Computed values

1. LaAuAl in Imm2, neutral vacancy on the La sublattice (V_La) (12-fold site), 24-atom cell: r²SCAN density of states N(E) averaged over approximately E_F ± 0.4 eV 0.586 states/eV per atom
2. In₂Ga₂Al₃N₇ in R3m, Si-on-Al substitution (Si_Al) (site 2 of 3), 16.7% Si: HSE calculated HOMO-LUMO energy gap ΔE_HL 0.000 eV
3. InAl4P4As in Imm2: MACE-MPA-0 (machine-learned potential) Hill-averaged shear modulus G_H 39.26 GPa, polycrystalline Young's modulus (Hill) 102.4 GPa, Hill-averaged Poisson ratio 0.304, hardness (Vickers, empirical estimate) 5.928 GPa, longitudinal wave speed c_L in a polycrystal 6.656 km/s, transverse sound velocity v_t of the polycrystalline aggregate 3.531 km/s
4. Co3Ga2Ge2 in C2/m: GGA-PBEsol (remark: doubtful: it relaxed to a cell whose proportions differ from the given one's by over 8%) volume per atom 12.8 Å^3/atom
5. Zr6GaBi in Pm-3, Sc substituting for Zr, 1 in 24: r²SCAN ΔE_sub -0.09 eV
6. CdCoC2O6 in R-3: PBEsol+DMFT maximum long-time d-shell magnetic moment in the paramagnetic phase 2.862 Bohr magnetons, largest instantaneous d-shell magnetic moment 2.886 Bohr magnetons
7. LaTiPt₂Zn in I-4m2, (100) facet, 4.0 Å film: r²SCAN WF 3.70 eV
8. SrRhCoSi₂ in I-4m2, Ni-on-Si substitution (Ni_Si), 1 in 10: GGA-PBEsol ΔE_sub 2.21 eV
9. TaVO₅ in P4/n, (100) facet, 3.4 Å film: HSE (remark: doubtful: the cell's symmetry or starting geometry may have kept it from a lower structure) calculated smallest direct gap 1.788 eV
10. SnGe₂Se₂Te in Cmc2₁, (010) facet, 9.1 Å film: GGA-PBEsol γ_surf 0.12 J m-2
11. Ag2HPS4 in P1, Ge substituting for P, 1 in 4: PET-OMat-S (machine-learned potential) ΔE_sub 0.22 eV
12. Pt₃Ag in P-6m2, neutral N at an interstitial site (Nᵢ), 36-atom cell, Pt-rich: r²SCAN+rVV10 (remark: doubtful: it includes the strain energy of another functional's geometry) defect formation energy 2.67 eV
13. Ba₄Au₅Ge₃ in Cm, neutral vacancy on the Au sublattice (V_Au) (next to 3 Ge), 36-atom cell: GGA-PBEsol density of states N(E) averaged over approximately E_F ± 0.4 eV 0.421 states/eV per atom
14. AgS2 in Pa-3, (001) surface, 15.3 Å film: r²SCAN mean nearest-neighbour (NN) spacing 2.213 Å, height difference between the highest and lowest nuclei in the film 13.61 Å, minimum nearest-neighbour distance 2.004 Å
15. Au₅Zn₄Al in P4/mmm, (110) facet, 8.9 Å film: r²SCAN γ_surf 0.80 J m-2
16. Ag₅Pb₂O₆ in P-31m, C-on-O substitution (C_O), 1 in 12: r²SCAN unit-cell edge length a 5.950 Å, unit cell dimension c 6.431 Å, mean distance between the dopant and its 4 nearest neighbours 2.167 Å, relative variation of the volume per atom -0.679 %